Computed values

compound  symmetry  system  functional  remark  result
Pd7Al3  C2/m  (110) surface, 15.4 Å film  r²SCAN+D3(BJ)  -  density of states within about 0.2 eV of the Fermi energy 0.329 states/eV per atom
Ta2NbMoS8  Pmm2  neutral S vacancy (next to 1 Nb and 2 Ta), 24-atom cell, from the pure elements  rVV10  -  E_f 2.6 eV
MgPbS2  R-3m  -  N12  -  computed largest Eg near the Fermi energy 0.848 eV; computed energy separation between the highest filled and lowest empty states 0.848 eV
Mg3Ir2ZnSi2  P3m1  Cu incorporated on the Mg sublattice (next to 4 Ir, 4 Mg and 3 Si), 1 in 12  optB88-vdW  doubtful: it includes the strain energy of another functional's geometry  substitution energy 0.7 eV
In6AlAs5Sb2  P1  neutral vacancy on the As sublattice (site 5 of 5), 28-atom cell  HSE06 hybrid DFT  -  computed largest Eg near the Fermi energy 0.266 eV; computed energy separation between the highest filled and lowest empty states 0.000 eV
Ga5AlPAs5  Cm  Te incorporated on the As sublattice (site 4 of 5), 1 in 20  r2SCAN meta-GGA  -  cell parameter a 17.43 Å; length of lattice vector b 4.001 Å; unit-cell edge length c 8.018 Å; average distance from the impurity site to the 4 nearest atoms 2.681 Å; relative change in mean atomic volume 1.497 %
Ba3IrO6  -  (010)-cut slab, about 12 Å thick (on the ordered crystal's own axes), with S for the outermost O  HSE06 hybrid DFT  -  net magnetization 0.2 μ_B/atom
AuAl  I4/mcm  Ni incorporated on the Al sublattice, 1 in 16  optPBE-vdW  doubtful: it includes the strain energy of another functional's geometry  substitution energy 1.3 eV
TaIr2Ga  -  (100)-cut slab, about 8 Å thick ({110} on the underlying tetragonal axes), with Cd for the outermost Ga  DFT (PBEsol)  doubtful  density of states within about 0.2 eV of the Fermi energy 0.758 states/eV per atom
Ru4Co3Au2  Fmm2  -  DFT (PBEsol)  not the ground state  ρ_calc 13.58 g cm⁻³; average nearest-neighbor distance 2.512 Å; cell parameter a 3.726 Å; length of lattice vector b 11.39 Å; unit-cell edge length c 11.23 Å; Au–neighbour distance averaged over the 12 closest atoms 2.722 Å
CmCl3  P6_3/m  (0001) surface, 4.1 Å film  DFT (PBEsol)  -  net magnetization 1.8 μ_B/atom
In6PAs2Sb3  P1  Sn incorporated on the In sublattice (site 5 of 6), 1 in 12  r2SCAN meta-GGA  -  cell parameter a 4.479 Å; length of lattice vector b 7.777 Å; unit-cell edge length c 11.79 Å; average distance from the impurity site to the 4 nearest atoms 2.764 Å; relative change in mean atomic volume 1.047 %